Simulation summary

Compound	Space group	Functional	Result
Cs3KPb4O6	R3	DFT-HSE06	me* 0.42 m₀
Zn3Hf	#123	DFT-PBEsol	bulk modulus K 108 GPa
NbB4	#12	DFT (LDA)	volume per atom 8.9 Å3/atom
SbTe3Se2	Pm	DFT-r2SCAN	mean Te–neighbor distance (6 nearest neighbors) 3.190 Å; mean Se–neighbor distance (6 nearest neighbors) 3.193 Å